Calculated properties

r2SCAN+D3(BJ) predicts that Al<sub>Zn</sub> (site 2 of 2) in Zn<sub>2</sub>CdS<sub>3</sub> (space group P6<sub>3</sub>mc) (site fraction 1/16) has a ΔE<sub>sub</sub> of 1.05 eV. GGA-PBEsol predicts that Nb<sub>V</sub> in Al<sub>4</sub>VO<sub>7</sub> (space group Cmcm) (site fraction 1/4) (remark: doubtful) has a ΔE<sub>sub</sub> of 1.37 eV. GGA-PBEsol gives Ga<sub>Al</sub> (site 1 of 2) in Al<sub>2</sub>Cu<sub>2</sub>Pd<sub>2</sub>ZrHf (space group P-4m2) (site fraction 1/8) a ΔE<sub>sub</sub> of 0.25 eV. r2SCAN+rVV10 predicts that Zn substituting for Mg in Mg2YPd5 (space group I4/mmm) (1 in 8) (remark: doubtful: it includes the strain energy of another functional's geometry) has a ΔE<sub>sub</sub> of 0.09 eV. r2SCAN+SOC gives Hf<sub>Y</sub> in NiZnYGe<sub>2</sub> (space group I-4m2) (site fraction 1/5) (remark: doubtful: it includes the strain energy of another functional's geometry) a ΔE<sub>sub</sub> of 1.88 eV. r2SCAN+D3(BJ) gives Sb<sub>P</sub> (site 2 of 2) in CaP<sub>2</sub>N<sub>4</sub> (space group Cc) (site fraction 1/8) a ΔE<sub>sub</sub> of 4.22 eV. r²SCAN gives Cd substituting for In in CuAu-ordered CuInS2 (space group P-4m2) (1 in 8) a ΔE<sub>sub</sub> of 0.35 eV. r²SCAN gives Ga<sub>Zn</sub> in ZnHg<sub>2</sub>MgS<sub>4</sub> (space group R3m) (site fraction 1/4) a ΔE<sub>sub</sub> of 1.16 eV. OFR2 gives Ga substituting for Pt in PtCoO2 (space group R-3m) (1 in 7) (remark: doubtful: it includes the strain energy of another functional's geometry) a ΔE<sub>sub</sub> of -1.39 eV. r²SCAN gives vanadium incorporated on the Nb sublattice in Ga<sub>2</sub>Nb<sub>3</sub>C (space group P4<sub>1</sub>32) (site fraction 1/12) a ΔE<sub>sub</sub> of 0.31 eV. optPBE-vdW predicts that Pd<sub>W</sub> in Rh<sub>3</sub>W (space group P6<sub>3</sub>/mmc) (site fraction 1/6) (remark: doubtful: it includes the strain energy of another functional's geometry) has a ΔE<sub>sub</sub> of 1.36 eV. MACE-MPA-0 (machine-learned potential) gives La substituting for Sc in rock-salt ScN (space group Fm-3m) (1 in 16) a ΔE<sub>sub</sub> of 3.07 eV. r²SCAN gives Bi substituting for Ta in TaCr2 (space group Fd-3m) (1 in 8) a ΔE<sub>sub</sub> of 2.52 eV. DFT-LDA gives Li<sub>Hf</sub> in hexagonal HfB<sub>2</sub> (site fraction 1/8) (remark: doubtful: it includes the strain energy of another functional's geometry) a ΔE<sub>sub</sub> of 3.51 eV. r²SCAN predicts that Ga substituting for Sc in rock-salt ScS (space group Fm-3m) (1 in 16) has a ΔE<sub>sub</sub> of 3.21 eV. PET-OMat-S+D3(BJ) (machine-learned potential) gives Hf<sub>Y</sub> (site 1 of 2) in Sc<sub>3</sub>Y<sub>2</sub>LaO<sub>9</sub> (space group P1) (site fraction 1/4) a ΔE<sub>sub</sub> of 0.82 eV.